Co8Si(3 0 1) (space group I4/mmm, tetragonal) (slab: large) was studied in r2SCAN, where its H2O adsorption energy (r2SCAN) equals -0.39 eV, its NH3 adsorption energy (r2SCAN) equals -0.74 eV and its H2O adsorption energy minus NH3 adsorption energy with the r2SCAN meta-GGA functional equals 0.35 eV.

Sc5Se4S (space group I4/m) was studied in r2SCAN, where its crystal density equals 4.78 g/cm^3, its energy above the lowest-energy combination of other phases equals 36 meV atom⁻¹, its cohesive energy equals 5.19 eV/atom and its total density of states (TDOS) at EF equals 0.38 per eV per atom.